Simulation summary

We ran LAK on r2SCAN geometries on an O vacancy (charge +1; the missing O was bonded to 1 Ga and 2 Zn; nearest metals Ga at 1.8 Å, Zn at 2.0 Å, Zn at 2.2 Å, Zn at 3.0 Å and Ga at 3.6 Å) in amorphous InGaZnO4 of low density (5.24 g/cm³) (remark: not checked against measurements; a learned potential made the glass; this form is never the stable one in HSE06) and found that its rms width of the whole ESR spectrum from In, Ga and H hyperfine coupling is 54.5 mT, its second-moment width √M_2 of the full In, Ga and H ESR hyperfine envelope omitting the nucleus with the largest share of M_2 is 7.5 mT and its normalized participation ratio of the spin density (~170-atom cell) is 0.047.
We ran r2SCAN ΔSCF on r2SCAN+rVV10 geometries on a Cl atom (bonded to Ta; Cl-Ta 2.34 Å) of intact adsorbed TaCl5 on 0.25 ML O(fcc)/Ir(111)-(2×2) (areal coverage of 0.98 per square nanometer) (remark: its lab check passed, but had no case like this; at best metastable, as a reacted form is lower; a bond of the surface opens) and found that its BE(Cl 2p3/2) relative to the Fermi edge with single-line experimental calibration is 197.47 eV.